Simulation summary

2H-WS₂ (P63/mmc) containing 2.3×10²¹ cm⁻³ substitutional Ta_W defects (12.5% of W sites), bulk layered crystal, periodic array of neutral dopants, at the undoped r2SCAN+rVV10 lattice | r2SCAN on r2SCAN+rVV10 geometries (remark: not checked against measurements) | difference in Fermi level depth in the valence band (with SOC minus without, undoped host, rigid bands, equal hole count) -0.058 eV
B-doped 4H-SiC (P6₃mc, 1.0×10²¹ cm⁻³, 2.08% of C sites substituted), periodic array of neutral dopants, site beside 4 Si (quasi-cubic), at the undoped r2SCAN lattice, site symmetry 3m | r2SCAN (remark: not checked against measurements; another form is close in energy, and other methods may prefer it) | difference in Fermi level depth in the valence band (with SOC minus without, undoped host, rigid bands, equal hole count) 0.004 eV
2H-MoSe₂ (space group P63/mmc) with P replacing 2.08% of the Se atoms (6.7×10²⁰ cm⁻³), bulk layered crystal, periodic array of neutral dopants, at the undoped r2SCAN+rVV10 lattice | r2SCAN on r2SCAN+rVV10 geometries (remark: not checked against measurements) | difference in Fermi level depth in the valence band (with SOC minus without, undoped host, rigid bands, equal hole count) 0.000 eV
GaN (space group P6_3mc) doped with 9.2×10²⁰ cm⁻³ of O replacing 2.08% of the N atoms, periodic array of neutral dopants, at the undoped r2SCAN lattice | r2SCAN (remark: not checked against measurements) | SOC correction to EF − EC in a rigid-band model of the pristine host at equal electron density 0.000 eV
2H-WSe2 (P63/mmc) with V on 3.12% of the W sites (5.0×10²⁰ cm⁻³), bulk layered crystal, periodic array of neutral dopants, at the undoped r2SCAN+rVV10 lattice | r2SCAN on r2SCAN+rVV10 geometries (remark: not checked against measurements) | difference in Fermi level depth in the valence band (with SOC minus without, undoped host, rigid bands, equal hole count) -0.053 eV
InP (F-43m) with Si on 3.7% of the P sites (7.3×10²⁰ cm⁻³), periodic array of neutral dopants, at the undoped r2SCAN+rVV10 lattice | r2SCAN (remark: not checked against measurements) | difference in Fermi level depth in the valence band (with SOC minus without, undoped host, rigid bands, equal hole count) 0.027 eV
3C-SiC crystal (F-43m) with 1.5×10²¹ nitrogen atoms per cubic centimeter incorporated on 3.12% of its carbon sites, periodic array of neutral dopants, at the undoped r2SCAN lattice | r2SCAN (remark: not checked against measurements) | SOC correction to EF − EC in a rigid-band model of the pristine host at equal electron density 0.000 eV
Zn-doped InAs (F-43m, 5.6×10²⁰ cm⁻³, 3.12% of In sites substituted), periodic array of neutral dopants, at the undoped r2SCAN+rVV10 lattice | r2SCAN (remark: not checked against measurements) | difference in Fermi level depth in the valence band (with SOC minus without, undoped host, rigid bands, equal hole count) 0.095 eV
bulk Si (Fd-3m) containing Al_Si defects at a site fraction of 1.56% (7.7×10²⁰ cm⁻³), periodic array of neutral dopants, at the undoped r2SCAN lattice | r2SCAN (remark: not checked against measurements) | difference in Fermi level depth in the valence band (with SOC minus without, undoped host, rigid bands, equal hole count) 0.015 eV
crystalline GaAs (F-43m) containing 6.25 Be_Ga impurities per hundred Ga sites (1.4×10²¹ cm⁻³), periodic array of neutral dopants, at the undoped r2SCAN lattice | r2SCAN (remark: not checked against measurements) | difference in Fermi level depth in the valence band (with SOC minus without, undoped host, rigid bands, equal hole count) 0.102 eV
heavily tin-doped GaN (P63mc, 2.78% of the gallium replaced, 1.2×10²¹ dopant atoms/cm³), periodic array of neutral dopants, at the undoped r2SCAN lattice | r2SCAN (remark: not checked against measurements) | SOC correction to EF − EC in a rigid-band model of the pristine host at equal electron density 0.000 eV
2H-MoS2 (P63/mmc) with As on 6.25% of the S sites (2.3×10²¹ cm⁻³), bulk layered crystal, periodic array of neutral dopants, at the undoped r2SCAN+rVV10 lattice | r2SCAN on r2SCAN+rVV10 geometries (remark: not checked against measurements) | difference in Fermi level depth in the valence band (with SOC minus without, undoped host, rigid bands, equal hole count) -0.013 eV
Ge (Fd-3m) with Al on 3.12% of the Ge sites (1.4×10²¹ cm⁻³), periodic array of neutral dopants, at the undoped r2SCAN lattice, conduction band edge taken at L | r2SCAN (remark: not checked against measurements) | difference in Fermi level depth in the valence band (with SOC minus without, undoped host, rigid bands, equal hole count) 0.092 eV
β-Ga2O3 (C2/m) with Br on 5.56% of the O sites (3.2×10²¹ cm⁻³), periodic array of neutral dopants, site beside 3 Ga (1 of them tetrahedral), at the undoped r2SCAN lattice | r2SCAN (remark: not checked against measurements; forms that distort the whole host were lower) | SOC correction to EF − EC in a rigid-band model of the pristine host at equal electron density 0.000 eV
Mg-doped InAs (F-43m, 6.6×10²⁰ cm⁻³, 3.7% of In sites substituted), periodic array of neutral dopants, at the undoped r2SCAN+rVV10 lattice | r2SCAN (remark: not checked against measurements) | difference in Fermi level depth in the valence band (with SOC minus without, undoped host, rigid bands, equal hole count) 0.097 eV
bulk Si (Fd-3m) containing Ga_Si defects at a site fraction of 0.781% (3.9×10²⁰ cm⁻³), periodic array of neutral dopants, at the undoped r2SCAN lattice | r2SCAN (remark: not checked against measurements) | difference in Fermi level depth in the valence band (with SOC minus without, undoped host, rigid bands, equal hole count) 0.015 eV
Ga-doped SiGe (F-43m, 7.3×10²⁰ cm⁻³, 3.12% of Ge sites substituted), ordered alloy, periodic array of neutral dopants, at the undoped r2SCAN lattice | r2SCAN (remark: not checked against measurements) | difference in Fermi level depth in the valence band (with SOC minus without, undoped host, rigid bands, equal hole count) 0.055 eV
InP (F-43m) with Mg on 3.12% of the In sites (6.1×10²⁰ cm⁻³), periodic array of neutral dopants, at the undoped r2SCAN+rVV10 lattice | r2SCAN (remark: not checked against measurements) | difference in Fermi level depth in the valence band (with SOC minus without, undoped host, rigid bands, equal hole count) 0.028 eV
P42/mnm phase of SnO₂ containing 1.1×10²¹ niobium atoms per cm³ in place of 4.17% of its tin atoms, periodic array of neutral dopants, at the undoped r2SCAN lattice | r2SCAN (remark: not checked against measurements; dopant states pin the Fermi level, so the carrier count is an estimate) | SOC correction to EF − EC in a rigid-band model of the pristine host at equal electron density -0.001 eV
heavily lutetium-doped ZnO (P63mc, 2.78% of the zinc replaced, 1.2×10²¹ dopant atoms/cm³), periodic array of neutral dopants, at the undoped r2SCAN lattice | r2SCAN (remark: not checked against measurements) | SOC correction to EF − EC in a rigid-band model of the pristine host at equal electron density 0.001 eV
diamond-cubic Si (Fd-3m) with 3.12% of its atoms replaced by B (1.5×10²¹ cm⁻³), periodic array of neutral dopants, at the undoped r2SCAN lattice | r2SCAN (remark: not checked against measurements) | difference in Fermi level depth in the valence band (with SOC minus without, undoped host, rigid bands, equal hole count) 0.015 eV
InAs (F-43m) with Se on 3.12% of the As sites (5.6×10²⁰ cm⁻³), periodic array of neutral dopants, at the undoped r2SCAN+rVV10 lattice | r2SCAN (remark: not checked against measurements) | SOC correction to EF − EC in a rigid-band model of the pristine host at equal electron density -0.003 eV
In2O3 (Ia-3) with Si on 3.12% of the In sites (9.5×10²⁰ cm⁻³), periodic array of neutral dopants, site beside 6 O, at the undoped r2SCAN lattice, site symmetry -3 | r2SCAN (remark: not checked against measurements; another form is close in energy, and other methods may prefer it) | SOC correction to EF − EC in a rigid-band model of the pristine host at equal electron density -0.001 eV
diamond-cubic Ge (Fd-3m) with 3.12% of its atoms replaced by As (1.4×10²¹ cm⁻³), periodic array of neutral dopants, at the undoped r2SCAN lattice, conduction band edge taken at L | r2SCAN (remark: not checked against measurements) | SOC correction to EF − EC in a rigid-band model of the pristine host at equal electron density 0.000 eV